Relaxed structures from a DFT study of interstitial N at the threading edge (a-type) dislocation in AlN (P63mc)

They can include metastable forms and reference structures, such as a clean host or a free molecule. Learned potentials proposed many of the starting structures, and made any amorphous part.

The defect in the dipole's cell (Al340N341, charge -2, net moment 1 μB), relaxed in r2SCAN:
681
Lattice="26.4386 0 -0.0002 1.6211 26.9622 -0.0001 0 0 9.9566" pbc="T T T"
Al 17.809 13.815 0.001
Al 19.348 16.491 0.017
Al 16.434 16.707 0.005
Al 13.486 16.878 0.001
Al 18.064 19.372 0.026
Al 15.079 19.535 0.007
Al 19.998 21.855 0.031
Al 16.857 22.136 0.018
Al 13.704 22.273 -0.001
Al 18.768 24.625 0.005
N 8.989 9.056 1.824
N 22.215 16.211 1.842
N 25.101 16.386 1.824
N 1.545 16.669 1.849
N 23.603 18.975 1.759
N 26.384 19.314 1.815
N 2.892 19.505 1.85
N 24.114 21.797 1.795
N 27.423 22.05 1.847
N 22.176 0.143 1.888
N 18.905 0.186 1.9
N 25.484 0.254 1.883
N 2.37 0.425 1.885
N 15.577 0.374 1.904
N 5.687 0.596 1.892
N 12.26 0.569 1.903
N 8.973 0.667 1.9
N 20.561 2.815 1.893
N 23.795 2.824 1.889
N 0.632 2.932 1.889
N 17.315 2.899 1.9
N 3.948 3.101 1.892
N 14.011 3.079 1.904
N 7.308 3.306 1.899
N 10.658 3.298 1.904
N 19.004 5.516 1.896
N 22.181 5.475 1.89
N 25.368 5.515 1.889
N 2.156 5.641 1.893
N 15.799 5.637 1.904
N 5.453 5.858 1.903
N 12.515 5.856 1.912
N 8.977 6.247 1.934
N 20.659 8.185 1.886
N 23.722 8.178 1.881
N 17.618 8.285 1.891
N 26.777 8.267 1.879
N 3.34 8.453 1.876
N 14.633 8.468 1.889
N 6.216 8.742 1.856
N 11.762 8.747 1.863
N 22.196 10.879 1.875
N 25.183 10.928 1.869
N 19.217 10.959 1.884
N 1.692 11.108 1.869
N 16.282 11.149 1.889
N 4.596 11.36 1.868
N 13.379 11.377 1.881
N 7.491 11.611 1.858
N 10.485 11.615 1.863
N 20.727 13.615 1.873
N 23.681 13.581 1.855
N 17.823 13.838 1.891
N 26.603 13.761 1.856
N 3.068 14.011 1.864
N 14.907 14.045 1.888
N 5.994 14.225 1.866
N 11.981 14.237 1.879
N 8.988 14.301 1.871
N 19.365 16.526 1.903
N 16.437 16.723 1.893
N 4.484 16.868 1.862
N 13.49 16.891 1.888
N 7.478 16.973 1.872
N 10.494 16.98 1.88
N 21.027 19.23 1.859
N 18.064 19.39 1.909
N 15.078 19.541 1.896
N 5.917 19.623 1.868
N 12.042 19.643 1.889
N 8.979 19.671 1.88
N 20.022 21.966 1.871
N 16.868 22.127 1.918
N 4.198 22.212 1.868
N 7.381 22.308 1.881
N 10.545 22.328 1.891
N 13.703 22.265 1.901
N 22.152 24.4 1.894
N 25.529 24.524 1.868
N 18.744 24.647 1.913
N 2.428 24.723 1.872
N 15.443 24.829 1.904
N 5.713 24.882 1.882
N 8.961 24.969 1.891
N 12.191 24.952 1.898
Al 22.661 20.519 2.281
Al 26.608 15.553 2.447
Al 22.218 17.958 2.42
Al 25.06 18.166 2.408
Al 1.465 18.47 2.439
Al 25.861 21.059 2.383
Al 2.635 21.279 2.436
Al 23.873 23.579 2.417
Al 27.243 23.821 2.436
Al 22.174 1.946 2.468
Al 18.927 1.986 2.475
Al 25.449 2.045 2.466
Al 2.319 2.212 2.468
Al 15.632 2.161 2.481
Al 5.656 2.395 2.472
Al 12.306 2.367 2.481
Al 8.982 2.477 2.477
Al 20.583 4.61 2.477
Al 23.779 4.619 2.473
Al 0.567 4.721 2.473
Al 17.378 4.694 2.481
Al 3.842 4.886 2.477
Al 14.121 4.866 2.486
Al 7.206 5.094 2.498
Al 10.772 5.085 2.506
Al 19.107 7.312 2.484
Al 22.188 7.27 2.479
Al 25.276 7.31 2.477
Al 1.907 7.43 2.479
Al 16.056 7.431 2.489
Al 4.908 7.621 2.483
Al 13.069 7.623 2.491
Al 7.735 7.924 2.491
Al 10.245 7.928 2.496
Al 20.685 9.979 2.482
Al 23.702 9.97 2.476
Al 17.695 10.085 2.488
Al 26.707 10.062 2.473
Al 3.225 10.251 2.473
Al 14.754 10.273 2.486
Al 6.126 10.517 2.473
Al 11.854 10.524 2.481
Al 8.989 10.754 2.476
Al 22.196 12.664 2.474
Al 25.183 12.714 2.465
Al 19.221 12.752 2.486
Al 1.682 12.905 2.465
Al 16.305 12.957 2.487
Al 4.591 13.15 2.469
Al 13.39 13.17 2.485
Al 7.507 13.363 2.477
Al 10.472 13.368 2.483
Al 20.716 15.393 2.486
Al 23.696 15.351 2.455
Al 17.843 15.653 2.491
Al 3.066 15.808 2.459
Al 14.922 15.846 2.489
Al 6.003 16.002 2.471
Al 11.975 16.015 2.486
Al 8.988 16.073 2.479
Al 19.503 18.375 2.483
Al 16.539 18.526 2.495
Al 4.43 18.656 2.459
Al 13.541 18.68 2.487
Al 7.458 18.756 2.471
Al 10.506 18.763 2.48
Al 18.466 21.165 2.494
Al 15.263 21.325 2.489
Al 5.812 21.406 2.458
Al 12.114 21.429 2.48
Al 8.969 21.457 2.471
Al 20.376 23.636 2.473
Al 17.06 23.903 2.482
Al 4.103 23.993 2.453
Al 7.354 24.096 2.465
Al 10.574 24.117 2.474
Al 13.796 24.052 2.48
Al 22.153 26.224 2.462
Al 25.468 26.32 2.451
Al 18.825 26.416 2.481
Al 2.361 26.505 2.457
Al 15.508 26.616 2.48
Al 5.679 26.672 2.464
Al 12.223 26.748 2.476
Al 8.963 26.766 2.47
N 22.934 20.691 4.175
N 7.703 7.837 4.344
N 10.276 7.836 4.348
N 8.99 10.723 4.333
N 25.195 12.694 4.35
N 23.698 15.326 4.33
N 26.624 15.527 4.333
N 3.082 15.784 4.348
N 22.172 17.929 4.294
N 25.062 18.138 4.28
N 1.47 18.447 4.33
N 25.919 21.077 4.313
N 23.905 23.662 4.347
N 18.922 2.017 4.387
N 22.177 1.978 4.38
N 25.456 2.081 4.375
N 2.325 2.246 4.378
N 15.628 2.19 4.392
N 5.661 2.425 4.387
N 12.297 2.397 4.396
N 8.981 2.502 4.392
N 20.584 4.626 4.381
N 23.781 4.637 4.377
N 0.566 4.742 4.377
N 17.38 4.71 4.387
N 3.839 4.909 4.383
N 14.122 4.887 4.393
N 7.22 5.127 4.393
N 10.749 5.12 4.399
N 19.111 7.308 4.377
N 22.189 7.27 4.373
N 25.274 7.31 4.369
N 1.895 7.424 4.366
N 16.069 7.419 4.378
N 4.877 7.597 4.361
N 13.099 7.595 4.371
N 20.682 9.964 4.37
N 23.705 9.958 4.364
N 26.714 10.047 4.361
N 17.687 10.063 4.376
N 3.232 10.23 4.361
N 14.746 10.246 4.376
N 6.131 10.488 4.354
N 11.848 10.493 4.362
N 22.194 12.641 4.359
N 19.204 12.721 4.372
N 1.7 12.882 4.353
N 16.283 12.922 4.378
N 4.608 13.126 4.356
N 13.372 13.143 4.373
N 7.516 13.341 4.353
N 10.463 13.345 4.358
N 20.697 15.352 4.361
N 17.807 15.599 4.378
N 14.899 15.817 4.38
N 6.014 15.984 4.356
N 11.961 15.996 4.371
N 8.987 16.059 4.363
N 19.414 18.261 4.381
N 16.508 18.497 4.388
N 4.435 18.644 4.352
N 7.459 18.749 4.364
N 13.526 18.667 4.381
N 10.501 18.756 4.373
N 18.45 21.143 4.414
N 2.65 21.286 4.35
N 15.259 21.326 4.395
N 5.817 21.414 4.365
N 12.111 21.434 4.385
N 8.968 21.463 4.375
N 20.412 23.695 4.402
N 17.055 23.93 4.399
N 27.256 23.86 4.354
N 4.11 24.019 4.365
N 7.357 24.116 4.375
N 10.572 24.134 4.383
N 13.791 24.071 4.391
N 22.155 26.27 4.385
N 18.825 26.447 4.395
N 25.481 26.373 4.367
N 2.37 26.544 4.37
N 15.5 26.647 4.395
N 5.685 26.703 4.377
N 8.965 26.791 4.383
N 12.218 26.772 4.389
Al 22.173 0.16 4.95
Al 25.482 0.281 4.948
Al 5.439 5.865 4.938
Al 12.533 5.86 4.946
Al 8.986 6.3 4.863
Al 8.989 8.997 4.946
Al 26.609 13.754 4.949
Al 25.092 16.389 4.931
Al 1.543 16.656 4.938
Al 23.535 18.98 4.868
Al 26.339 19.302 4.914
Al 2.87 19.496 4.943
Al 24.217 21.861 4.904
Al 27.421 22.061 4.925
Al 4.191 22.222 4.946
Al 25.525 24.564 4.934
Al 2.42 24.747 4.943
Al 18.902 0.197 4.961
Al 15.588 0.381 4.969
Al 2.368 0.452 4.952
Al 5.688 0.617 4.957
Al 12.267 0.582 4.966
Al 8.977 0.681 4.961
Al 20.559 2.826 4.96
Al 23.794 2.84 4.956
Al 17.316 2.912 4.964
Al 0.629 2.954 4.955
Al 3.946 3.126 4.955
Al 14.017 3.094 4.965
Al 7.309 3.329 4.952
Al 10.661 3.318 4.957
Al 19.009 5.521 4.964
Al 22.181 5.482 4.961
Al 25.363 5.526 4.957
Al 15.812 5.642 4.963
Al 2.145 5.653 4.953
Al 20.66 8.183 4.968
Al 23.721 8.178 4.963
Al 17.623 8.277 4.972
Al 26.772 8.264 4.961
Al 3.332 8.441 4.962
Al 14.641 8.451 4.973
Al 6.219 8.708 4.955
Al 11.759 8.711 4.963
Al 19.211 10.948 4.974
Al 22.195 10.874 4.967
Al 25.186 10.924 4.96
Al 1.699 11.096 4.958
Al 16.274 11.13 4.974
Al 4.606 11.341 4.959
Al 13.37 11.356 4.972
Al 7.502 11.584 4.962
Al 10.476 11.588 4.967
Al 20.719 13.605 4.974
Al 23.681 13.581 4.956
Al 17.808 13.814 4.976
Al 3.079 13.995 4.953
Al 14.896 14.026 4.976
Al 6.006 14.208 4.96
Al 11.97 14.22 4.973
Al 8.988 14.288 4.966
Al 22.205 16.23 4.951
Al 19.336 16.481 4.978
Al 16.432 16.706 4.984
Al 4.485 16.855 4.954
Al 13.486 16.878 4.978
Al 7.478 16.965 4.963
Al 10.492 16.972 4.971
Al 18.076 19.367 4.995
Al 15.088 19.533 4.985
Al 5.909 19.621 4.957
Al 12.047 19.639 4.975
Al 8.978 19.67 4.967
Al 16.924 22.123 4.983
Al 7.38 22.318 4.958
Al 10.552 22.334 4.967
Al 13.725 22.269 4.975
Al 22.143 24.416 4.951
Al 18.782 24.623 4.979
Al 15.463 24.835 4.974
Al 5.711 24.901 4.953
Al 8.964 24.983 4.961
Al 12.201 24.962 4.967
Al 20.923 19.03 5.144
N 21.737 20.762 5.124
Al 20.173 21.898 5.102
N 23.533 18.979 6.716
N 6.216 8.742 6.834
N 11.761 8.746 6.841
N 8.989 9.056 6.802
N 25.183 10.928 6.847
N 1.692 11.11 6.848
N 4.596 11.361 6.846
N 7.491 11.611 6.837
N 10.484 11.615 6.841
N 23.679 13.578 6.832
N 26.6 13.766 6.835
N 3.067 14.012 6.842
N 5.993 14.225 6.844
N 8.986 14.301 6.849
N 22.206 16.2 6.812
N 25.089 16.396 6.806
N 1.54 16.671 6.826
N 4.481 16.868 6.84
N 26.36 19.318 6.794
N 2.882 19.503 6.829
N 5.913 19.623 6.847
N 24.147 21.813 6.789
N 27.422 22.047 6.828
N 4.197 22.211 6.847
N 25.533 24.535 6.849
N 22.176 0.143 6.867
N 18.905 0.185 6.878
N 25.485 0.256 6.862
N 2.37 0.426 6.864
N 15.577 0.375 6.883
N 5.687 0.596 6.871
N 12.26 0.569 6.881
N 8.973 0.667 6.878
N 20.56 2.815 6.871
N 23.794 2.824 6.868
N 0.632 2.932 6.867
N 17.315 2.899 6.879
N 3.948 3.102 6.871
N 14.011 3.079 6.882
N 7.308 3.306 6.877
N 10.657 3.298 6.882
N 19.004 5.515 6.874
N 22.181 5.474 6.869
N 25.368 5.515 6.867
N 2.157 5.641 6.872
N 15.799 5.636 6.882
N 5.453 5.858 6.881
N 12.515 5.856 6.89
N 8.977 6.247 6.912
N 20.659 8.184 6.864
N 23.722 8.177 6.86
N 17.618 8.283 6.869
N 26.777 8.267 6.857
N 3.339 8.454 6.855
N 14.632 8.466 6.867
N 22.196 10.877 6.853
N 19.216 10.954 6.861
N 16.279 11.143 6.866
N 13.378 11.376 6.859
N 20.723 13.606 6.851
N 17.813 13.821 6.867
N 14.903 14.041 6.866
N 11.978 14.236 6.857
N 19.329 16.48 6.866
N 16.426 16.714 6.874
N 13.484 16.89 6.866
N 7.475 16.973 6.85
N 10.491 16.98 6.858
N 18.033 19.364 6.877
N 15.061 19.54 6.873
N 12.035 19.643 6.867
N 8.975 19.671 6.858
N 19.976 21.957 6.93
N 16.851 22.125 6.876
N 7.379 22.308 6.859
N 10.542 22.328 6.868
N 13.697 22.266 6.875
N 22.147 24.396 6.874
N 18.741 24.649 6.888
N 2.428 24.723 6.851
N 15.442 24.828 6.882
N 5.713 24.882 6.86
N 8.96 24.97 6.869
N 12.191 24.952 6.876
N 20.911 19.066 6.987
Al 22.486 20.538 7.175
Al 22.173 1.946 7.447
Al 25.449 2.047 7.445
Al 2.32 2.212 7.447
Al 25.183 12.714 7.443
Al 1.68 12.908 7.443
Al 4.59 13.151 7.447
Al 23.689 15.348 7.432
Al 26.599 15.561 7.427
Al 3.061 15.81 7.437
Al 6.001 16.002 7.449
Al 25.014 18.19 7.378
Al 1.447 18.471 7.417
Al 4.423 18.655 7.437
Al 7.454 18.755 7.449
Al 25.847 21.064 7.386
Al 2.632 21.279 7.417
Al 5.811 21.406 7.437
Al 8.967 21.457 7.449
Al 23.874 23.578 7.403
Al 27.242 23.821 7.415
Al 4.103 23.993 7.431
Al 7.353 24.096 7.443
Al 22.151 26.22 7.441
Al 25.469 26.323 7.435
Al 2.361 26.505 7.436
Al 5.679 26.672 7.442
Al 8.963 26.766 7.449
Al 18.926 1.986 7.453
Al 15.631 2.161 7.459
Al 5.656 2.395 7.45
Al 12.306 2.367 7.459
Al 8.982 2.477 7.455
Al 20.583 4.609 7.455
Al 23.779 4.619 7.452
Al 0.567 4.721 7.452
Al 17.378 4.693 7.46
Al 3.842 4.886 7.455
Al 14.121 4.866 7.464
Al 7.206 5.094 7.477
Al 10.771 5.085 7.484
Al 19.107 7.311 7.462
Al 22.188 7.269 7.457
Al 25.277 7.31 7.455
Al 1.907 7.431 7.457
Al 16.056 7.43 7.467
Al 4.907 7.621 7.461
Al 13.068 7.622 7.47
Al 7.734 7.925 7.47
Al 10.245 7.928 7.475
Al 20.685 9.978 7.46
Al 23.702 9.97 7.454
Al 17.693 10.082 7.466
Al 26.707 10.062 7.452
Al 3.224 10.252 7.452
Al 14.751 10.27 7.465
Al 6.125 10.517 7.451
Al 11.852 10.524 7.459
Al 8.989 10.754 7.454
Al 19.217 12.745 7.465
Al 22.194 12.661 7.452
Al 16.298 12.948 7.467
Al 13.387 13.168 7.463
Al 7.506 13.363 7.456
Al 10.47 13.367 7.461
Al 20.705 15.383 7.46
Al 17.821 15.626 7.475
Al 14.911 15.841 7.469
Al 11.97 16.014 7.464
Al 8.985 16.073 7.458
Al 22.207 17.923 7.464
Al 19.399 18.28 7.528
Al 16.51 18.519 7.476
Al 13.53 18.679 7.467
Al 10.502 18.763 7.458
Al 18.412 21.145 7.466
Al 15.251 21.327 7.461
Al 12.109 21.429 7.457
Al 20.356 23.636 7.473
Al 17.057 23.896 7.456
Al 10.573 24.117 7.452
Al 13.794 24.052 7.456
Al 18.823 26.416 7.458
Al 15.508 26.615 7.457
Al 12.222 26.748 7.454
N 22.795 20.591 9.193
N 25.274 7.309 9.347
N 1.895 7.424 9.344
N 4.877 7.597 9.34
N 13.099 7.595 9.35
N 7.703 7.838 9.322
N 10.276 7.836 9.326
N 20.682 9.963 9.349
N 23.705 9.957 9.342
N 26.714 10.046 9.339
N 3.232 10.23 9.339
N 6.131 10.488 9.332
N 11.848 10.493 9.341
N 8.99 10.723 9.311
N 22.193 12.638 9.337
N 25.195 12.691 9.328
N 1.699 12.882 9.331
N 4.608 13.126 9.335
N 7.516 13.341 9.331
N 10.462 13.345 9.337
N 20.69 15.345 9.338
N 23.694 15.32 9.309
N 26.621 15.527 9.311
N 3.081 15.784 9.327
N 6.013 15.984 9.334
N 11.96 15.996 9.35
N 8.986 16.059 9.341
N 22.174 17.899 9.311
N 25.053 18.137 9.251
N 1.467 18.446 9.307
N 4.433 18.644 9.33
N 7.457 18.749 9.343
N 25.901 21.071 9.308
N 2.645 21.285 9.33
N 5.814 21.414 9.344
N 23.883 23.635 9.327
N 27.252 23.856 9.331
N 4.108 24.018 9.344
N 25.475 26.36 9.35
N 2.368 26.542 9.348
N 18.922 2.015 9.366
N 22.176 1.973 9.358
N 25.454 2.077 9.354
N 2.324 2.245 9.357
N 15.627 2.191 9.371
N 5.661 2.425 9.365
N 12.296 2.399 9.374
N 8.98 2.503 9.37
N 20.584 4.625 9.36
N 23.781 4.636 9.356
N 0.565 4.741 9.355
N 17.38 4.71 9.365
N 3.838 4.909 9.361
N 14.122 4.887 9.371
N 7.22 5.127 9.371
N 10.748 5.121 9.377
N 19.111 7.307 9.355
N 22.188 7.269 9.351
N 16.069 7.419 9.356
N 17.686 10.062 9.354
N 14.746 10.246 9.355
N 19.202 12.717 9.35
N 16.283 12.922 9.358
N 13.372 13.142 9.352
N 17.811 15.599 9.366
N 14.898 15.815 9.359
N 19.391 18.253 9.396
N 16.495 18.496 9.37
N 13.519 18.666 9.361
N 10.497 18.756 9.352
N 18.302 21.144 9.368
N 15.221 21.33 9.373
N 12.099 21.434 9.362
N 8.964 21.463 9.353
N 20.386 23.684 9.386
N 17.038 23.935 9.378
N 7.355 24.116 9.353
N 10.569 24.135 9.361
N 13.783 24.075 9.369
N 22.149 26.26 9.363
N 18.821 26.447 9.374
N 5.684 26.703 9.355
N 15.496 26.652 9.372
N 8.964 26.791 9.362
N 12.216 26.775 9.368
Al 8.986 6.3 9.841
Al 23.524 18.986 9.843
Al 24.094 21.783 9.826
Al 18.9 0.194 9.939
Al 22.169 0.153 9.927
Al 25.478 0.274 9.926
Al 15.586 0.383 9.947
Al 2.366 0.45 9.931
Al 5.687 0.617 9.935
Al 12.265 0.585 9.944
Al 8.976 0.683 9.939
Al 20.559 2.824 9.939
Al 23.792 2.838 9.934
Al 17.316 2.911 9.942
Al 0.628 2.952 9.933
Al 3.945 3.125 9.933
Al 14.017 3.095 9.943
Al 7.309 3.33 9.931
Al 10.66 3.319 9.935
Al 19.009 5.52 9.942
Al 22.18 5.481 9.94
Al 25.362 5.525 9.936
Al 15.812 5.642 9.941
Al 2.144 5.652 9.932
Al 5.439 5.865 9.917
Al 12.533 5.86 9.924
Al 20.66 8.182 9.946
Al 23.72 8.177 9.942
Al 26.772 8.264 9.939
Al 3.332 8.441 9.94
Al 6.219 8.708 9.934
Al 11.759 8.711 9.941
Al 8.989 8.997 9.924
Al 22.195 10.873 9.945
Al 25.186 10.922 9.939
Al 1.699 11.096 9.936
Al 4.606 11.341 9.938
Al 7.502 11.584 9.941
Al 10.475 11.588 9.945
Al 23.681 13.577 9.935
Al 26.608 13.754 9.926
Al 3.078 13.995 9.931
Al 6.005 14.208 9.939
Al 8.988 14.288 9.944
Al 22.197 16.215 9.941
Al 25.086 16.391 9.902
Al 1.54 16.656 9.916
Al 4.484 16.855 9.932
Al 7.478 16.965 9.942
Al 10.492 16.971 9.95
Al 20.963 19.241 9.888
Al 26.33 19.298 9.888
Al 2.866 19.495 9.92
Al 5.907 19.621 9.935
Al 8.976 19.67 9.945
Al 27.406 22.057 9.9
Al 4.188 22.222 9.924
Al 7.377 22.318 9.937
Al 10.546 22.335 9.946
Al 22.13 24.401 9.925
Al 25.51 24.539 9.908
Al 2.416 24.743 9.92
Al 5.71 24.901 9.931
Al 8.962 24.984 9.939
Al 12.197 24.965 9.946
Al 17.623 8.276 9.95
Al 14.641 8.451 9.951
Al 19.211 10.946 9.953
Al 16.274 11.13 9.954
Al 13.37 11.355 9.951
Al 20.717 13.601 9.951
Al 14.896 14.026 9.955
Al 11.97 14.219 9.951
Al 12.042 19.64 9.954
Al 15.454 24.843 9.951
